compound, space group, case, method, result
xenotime YPO4, I41/amd, "N substituting for O, 1 in 24", PBEsol, substitution energy 5.29 eV
hexagonal WMoSe2Te2, P-6m2, "As dopant on a Se site, site fraction 1/8", PBE+D3(BJ), calculated widest gap near the Fermi level 0.337 eV; calculated gap between filled and empty levels 0.000 eV